First-principles data

- hydroxylated (-111) surface of monoclinic HfO2 with 2.3 terminal and 2.3 bridging OH groups per nm², surface Hf atom (bonded to 5 O, and to Cl of the adsorbate; 1.6 Å below the adsorbate-free surface's top heavy atom) beside intact adsorbed WCl6, areal coverage of 0.76 per square nanometer: PBEsol ΔSCF on r2SCAN+rVV10 geometries (remark: its lab check passed, but had no case like this; its calibration, in a metal, may not carry over; at best metastable, as a reacted form is lower; a bond of the surface opens; less sure for a transition metal in a compound) Hf 4f7/2 core-level binding energy (CLBE, from the surface's pre-adsorption vacuum level, aligned to one measured peak) 21.12 eV
- amorphous SiO2 bearing 4.1 silicon-bound CH3 groups per square nanometer, Hf atom (in C12H28HfO4; bonded to 4 O, and to O of the surface) of reacted Hf(OiPr)4 (split into C9H21HfO3 (on O) and C3H7O (on Si)), areal coverage of 0.34 per square nanometer: HSE06 ΔSCF on r2SCAN+rVV10 geometries (remark: its lab check passed, but had no case like this; one small patch, and a learned potential made the glass; its calibration, in a metal, may not carry over; other products may be lower; less sure for a transition metal in a compound) Hf 4f7/2 core-level binding energy (CLBE, from the surface's pre-adsorption vacuum level, aligned to one measured peak) 21.26 eV